Calculated properties

[HSE06-D3(BJ)//r2SCAN+rVV10 with a ωB97M-V cluster correction] Ge(110) covered by 1 ML H (one per top Ge atom), etch step (*Ge)(*GeH)2GeI + I(g) → (*GeH)2GeI2 + *Ge• (I• breaking the Ge-Ge back bond), lateral cell area of 1.36 nm² (remark: not checked against measurements; without the halogen atom's spin-orbit coupling): adsorption energy before reaction (negative if bound) = -0.45 eV, energy of reaction, separated reactants to product = -0.48 eV
[RPBE//r2SCAN+rVV10] Si0.5Ge0.5(100)-(2×1), with one H on each dimer atom, etch step (*Ge)2(*SiH)Ge• + C2F6(g) → (*Ge)2(*SiH)GeF + CF3(CF2)(g) (the dangling bond taking F from C2F6), 1.22 nm² cell (remark: not checked against measurements; one random arrangement of the alloy): reactant adsorption energy (negative if bound) = 0.13 eV, E_rxn (non-interacting products minus non-interacting reactants) = 0.40 eV, final-state energy relative to the separated reactants (products still adsorbed) = 0.54 eV, E_des of the gaseous product = -0.14 eV
[rev-vdW-DF2//r2SCAN+rVV10] hydroxylated α-cristobalite SiO2(101) (single silanols, 4.9 OH/nm²), reaction O-Pd(acac)* + HCOOH → O-Pd(O2CH)* + Hacac (co-reactant's ligand exchange; following O-H* + Pd(acac)2 → O-Pd(acac)* + Hacac; the grafted Pd is bonded to one O and one OH of the surface), periodic cell with a 1.63 nm² cross section (remark: not checked against measurements): reactant adsorption energy (negative if bound) = -0.82 eV, reaction energy ΔE at the best site sampled, with reactants and products at infinite separation = 0.88 eV, energy change on going from infinitely separated reactants to surface-bound products, before any desorb = 0.45 eV
[HSE06-D3(BJ)//r2SCAN+rVV10] amorphous AlOF model, ligand transfer F* + AlCl3 → Cl* + AlFCl2, which hands Cl to a top Al atom (originally bonded to 4 F and 2 O), lateral cell area of 1.39 nm² (remark: not checked against measurements; one site of one small amorphous model; the starting site has a lower form): adsorption energy before reaction (negative if bound) = -1.80 eV, energy of the separated products relative to the separated reactants = 0.04 eV, E(adsorbed products) − E(separated reactants) = -1.65 eV, energy to desorb the gaseous product = 1.69 eV
[rev-vdW-DF2//r2SCAN+rVV10] Si(111) covered by 1 ML Cl (one per top Si atom), etch step (*Si)2SiCl2 + F2(g) → (*Si)SiCl2F + *SiF (F2 breaking the Si-Si back bond; once the site has reacted with 1 Cl2), lateral cell area of 1.15 nm² (remark: not checked against measurements; an adsorbed atom starts beneath the surface; includes the strain of a crowded layer): adsorption energy before reaction (negative if bound) = -0.17 eV
[HSE06-D3(BJ)//r2SCAN+rVV10] surface-chlorinated α-Al2O3(0001) with terminal Cl and bridging OH coverages of 5.1 and 5.1 nm⁻², respectively, etch step *AlCl + HCl(g) → *AlCl-Cl + H (on 1 O) (HCl splitting its H-Cl bond), periodic slab with a lateral area of 1.37 nm² (remark: not checked against measurements): reactant adsorption energy (negative if bound) = -0.21 eV, relative energy of the product (separated reactants = 0) = -0.04 eV, energy change for the same dissociation from isolated reactants to the lowest-energy product found, in any bonding arrangement = -0.16 eV
[rev-vdW-DF2//r2SCAN+rVV10] bare wurtzite ZnO(10-10), reaction H2 → H* + H* (dissociative adsorption), periodic cell with a 1.34 nm² cross section (remark: not checked against measurements): reactant adsorption energy (negative if bound) = -0.15 eV, energy of reaction from the separated reactants to the product, minimized over the sites tried = -0.55 eV
[RPBE//r2SCAN+rVV10] ZnF2(110), ligand transfer F* + Sn(acac)2 → acac* + SnF(acac), which hands acac to a top Zn atom (originally bonded to 5 F), 1.65 nm² cell (remark: not checked against measurements): adsorption energy before reaction (negative if bound) = -0.04 eV, energy of the separated products relative to the separated reactants = -0.12 eV
[HSE06-D3(BJ)//r2SCAN+rVV10] clean InAs(001) with the β2(2×4) reconstruction, reaction Ga(C2H5)3(g) → Ga(C2H5)2* + C2H5* (dissociative adsorption) at the two atoms of one dimer (bare As and bare As), dimer in the top layer, surface cell of 2.96 nm² (remark: not checked against measurements): adsorption energy before reaction (negative if bound) = -1.20 eV, product energy referenced to the separated reactants = -1.99 eV
[ωB97M-V//r2SCAN+rVV10] adsorbate-free β-Ga2O3(010), reaction H2 → H* + H* (dissociative adsorption), 1.37 nm² slab cell (remark: not checked against measurements): adsorption energy before reaction (negative if bound) = -0.24 eV, energy change from the separated reactants to the product, at the best site located = -1.66 eV
[rev-vdW-DF2//r2SCAN+rVV10] adsorbate-free TiN(100), reaction SiH2Cl2 → SiH2Cl* + Cl* (dissociative adsorption), 1.16 nm² slab cell (remark: not checked against measurements): adsorption energy before reaction (negative if bound) = -1.49 eV
[r2SCAN+rVV10] clean GaSb(110) surface, reaction Al(CH3)3(g) → Al(CH3)2* + CH3* (dissociative adsorption; Al(CH3)2 goes to the Sb atom and CH3 to the Ga atom) at two bonded surface atoms (bare Ga and bare Sb), 1.58 nm² slab cell (remark: not checked against measurements): adsorption energy before reaction (negative if bound) = -0.84 eV, product energy referenced to the separated reactants = -1.07 eV
[RPBE//r2SCAN+rVV10] clean AlSb(110) surface, reaction PH2C(CH3)3(g) → PHC(CH3)3* + H* (dissociative adsorption; PHC(CH3)3 goes to the Al atom and H to the Sb atom) at two bonded surface atoms (bare Al and bare Sb), 1.61 nm² slab cell (remark: not checked against measurements): adsorption energy before reaction (negative if bound) = -0.50 eV, product energy referenced to the separated reactants = 0.38 eV
[HSE06-D3(BJ)//r2SCAN+rVV10] amorphous Si3N4 with 4.3 NH2 and 4.3 NH per nm², etch step (*N)SiF3 + HCl(g) → *NH + SiClF3(g) (HCl breaking the last Si-N back bond; once the site has reacted with 2 HF), at the Si that starts bonded to F at 1.58, F at 1.58, F at 1.58 and N at 1.67 Å, whose 1.67 Å bond breaks, 1.16 nm² cell (remark: not checked against measurements; a proton is already shared or passed in the adsorbed state; one patch of a glass that a learned potential made; one site of one small amorphous model; the surface is metastable, as it has a lower form): reactant adsorption energy (negative if bound) = -1.10 eV
[rev-vdW-DF2//r2SCAN+rVV10] hydroxylated MgO(111), with 13.1 bridging OH per nm², reaction O-H* + Ti(NMe2)4 → O-Ti(NMe2)3* + HNMe2 (first ligand exchange), 0.91 nm² cell (remark: not checked against measurements): reactant adsorption energy (negative if bound) = -0.72 eV, E_rxn (non-interacting reactants to non-interacting products) = -0.94 eV, reaction energy ΔE at the best site sampled, with reactants and products at infinite separation = -1.01 eV, energy change on going from infinitely separated reactants to surface-bound products, before any desorb = -0.96 eV, energy of desorption of the volatile reaction product = 0.02 eV
[RPBE//r2SCAN+rVV10] bare Pt(111), reaction BCl3 → BCl2* + Cl* (dissociative adsorption), 1.07 nm² cell (remark: not checked against measurements; its electronic state is in doubt): adsorption energy before reaction (negative if bound) = 0.38 eV, product energy referenced to the separated reactants = 0.24 eV, energy change from the separated reactants to the product, at the best site located = 0.06 eV
[RPBE//r2SCAN+rVV10] 3C-SiC(001) (2×1), H-covered apart from the site, reaction SiHCl3(g) → SiCl3* + H* (dissociative adsorption) at the two atoms of one dimer (bare Si and bare Si), 1.52 nm² slab cell (remark: not checked against measurements): adsorption energy before reaction (negative if bound) = 0.29 eV, product energy referenced to the separated reactants = -1.75 eV
[RPBE//r2SCAN+rVV10] hydroxylated hexagonal La2O3(0001) surface with 10.0 OH/nm², reaction O-H* + Zr(NEtMe)4 → O-Zr(NEtMe)3* + HNEtMe (first ligand exchange), 1.20 nm² slab cell (remark: not checked against measurements): adsorption energy before reaction (negative if bound) = 1.20 eV, reaction energy with both reactants and products at infinite separation = -0.57 eV, overall reaction energy at the best site found, separated reactants to separated products = -0.78 eV, reaction energy excluding product desorption (separated reactants to adsorbed products) = 1.13 eV
[r2SCAN+rVV10] β-ZrF4(-111), ligand transfer F* + BBr3 → Br* + BFBr2, which hands Br to a top Zr atom (originally bonded to 6 F), 1.80 nm² cell (remark: not checked against measurements): adsorption energy before reaction (negative if bound) = -0.56 eV, energy of the separated products relative to the separated reactants = -0.43 eV, E(adsorbed products) − E(separated reactants) = -0.93 eV, energy to desorb the gaseous product = 0.50 eV
[r2SCAN+rVV10] (11-20) surface of GaN, otherwise clean, reaction NH3(g) + Cl* → NH2* + HCl(g) (exchange with a surface group; the molecule's H atom bonds to the surface group's Cl atom, and the rest of the molecule stays on the surface) at a surface Ga atom, hydrogen attached to an adjacent nitrogen atom, in-plane cell area 1.14 nm² (remark: not checked against measurements): reactant adsorption energy (negative if bound) = -2.00 eV, E_rxn (non-interacting reactants to non-interacting products) = 0.94 eV
[RPBE//r2SCAN+rVV10] (100)-oriented LiF surface, ligand transfer F* + AlF(CH3)2 → CH3* + AlF2(CH3), which hands CH3 to a top Li atom (originally bonded to 5 F), lateral cell area of 1.18 nm² (remark: not checked against measurements): adsorption energy before reaction (negative if bound) = -0.60 eV, energy of the separated products relative to the separated reactants = 1.69 eV
[HSE06-D3(BJ)//r2SCAN+rVV10] hydroxylated monoclinic HfO2(-111) with 2.3 terminal and 2.3 bridging OH/nm², reaction O-H* + Mn(iPr-amd)2 → O-Mn(iPr-amd)* + HiPr-amd (first ligand exchange; iPr-amd = N,N'-diisopropylacetamidinato), 1.31 nm² slab cell (remark: not checked against measurements): adsorption energy before reaction (negative if bound) = -2.31 eV, reaction energy with both reactants and products at infinite separation = -1.20 eV, overall reaction energy at the best site found, separated reactants to separated products = -1.42 eV, reaction energy excluding product desorption (separated reactants to adsorbed products) = -2.24 eV, desorption energy of the volatile product = 1.04 eV
[RPBE//r2SCAN+rVV10] bare InP(110), etch step *InCl + HCl(g) → *InCl-Cl + H (on 1 P), where Cl is shared with In (HCl splitting its H-Cl bond; once the site has reacted with 1 HCl), 1.47 nm² cell (remark: not checked against measurements): adsorption energy before reaction (negative if bound) = -0.26 eV
[rev-vdW-DF2//r2SCAN+rVV10] hydroxylated bixbyite In2O3(111), with 3.4 bridging OH per nm², reaction OH* + EtOH → OEt* + H2O (surface group's replacement), 1.78 nm² cell (remark: not checked against measurements): adsorption energy before reaction (negative if bound) = -1.10 eV, reaction energy with both reactants and products at infinite separation = -0.11 eV, reaction energy excluding product desorption (separated reactants to adsorbed products) = -0.87 eV, desorption energy of the volatile product = 0.76 eV